First-principles data

crystal, symmetry, theory, mean density of states in a window of roughly ±0.2 eV centred on EF [states/eV per atom]
Ni2Ge, P63/mmc, optB88-vdW, 0.661